Simulation summary

Compound, System, Method, Remark, Thermochemical threshold energy at 0 K [eV]
gas-phase dissociative electron attachment e⁻ + PdCp(allyl) → Pd(allyl)⁻ (rearranged) + Cp, -, r2SCAN-D4//ωB97X-D3(BJ), not checked against measurements, 2.26
the gas-phase dissociative ionization e⁻ + CH2NMe2 → MeN=CH2 + CH3⁺ + 2 e⁻, parent molecule: dimethylaminomethyl radical, r2SCAN-D4//ωB97X-D3(BJ), not checked against measurements, 11.00
gas-phase dissociative electron attachment e⁻ + SiHMe2Cl → SiHMe2⁻ + Cl, -, CCSD(T)//ωB97X-D3(BJ), not checked against measurements, 3.95
dissociation of an isolated TeI2 molecule into TeI and I⁻ upon capture of a free electron, -, ωB97M-V//ωB97X-D3(BJ), not checked against measurements, -1.54